First-principles data

DFT-r2SCAN predicts that tetragonal UOs2Be2 (No. 139) has a density of 14.52 g/cm³, an energy above competing phases of 132 meV/atom, a cohesive energy of 6.01 eV/atom and a states at Fermi level of 0.80 per eV per atom.
DFT-r2SCAN gives hexagonal MoN (No. 187) (no spin) a density of 9.11 g/cm³, a cohesive energy of 5.67 eV/atom and a states at Fermi level of 0.489 per eV per atom. When MoN (hexagonal) is measured, the density is 9.18 g/cm³ (theoretical (full) density).
DFT-r2SCAN gives orthorhombic Lu(NO2)2Cl (No. 26) (no spin) a density of 3.57 g/cm³ and a cohesive energy of 4.50 eV/atom.
r2SCAN+rVV10 predicts that Tl2Hg3Te4 (P42/nnm) has a density of 8.58 g/cm³, a cohesive energy of 2.01 eV/atom and a states at Fermi level of 0.06 per eV per atom.
DFT-r2SCAN predicts that monoclinic Lu2O2(SO4) (No. 15) has a density of 7.87 g/cm³, an energy above competing phases of -12 meV/atom and a cohesive energy of 6.07 eV/atom.
DFT-PBE gives LuMgO(BO3) (C2/m) a density of 5.78 g/cm³ and a cohesive energy of 6.39 eV/atom.
r2SCAN+rVV10 predicts that tetragonal CsSc(SH)4 (No. 82) has a density of 2.49 g/cm³, an energy above competing phases of 86 meV/atom and a cohesive energy of 3.51 eV/atom.
r2SCAN+rVV10 predicts that Cu2ZnGeTe4 (I-4) has a density of 6.02 g/cm³, an energy above competing phases of 11 meV/atom and a cohesive energy of 3.21 eV/atom. Measurements on Cu2ZnGeTe4 (stannite, I-42m) find a density of 6.067 g/cm³ (300 K, X-ray).